compound  symmetry  functional  density [g/cm³]  mean distance to the nearest neighbour [Å]  lattice constant a [Å]  lattice constant c [Å]  mean distance from the La site to its 6 nearest neighbours [Å]
Ba2LaTaO6  R-3, #148  PBE  6.921  2.203  6.200  14.93  2.401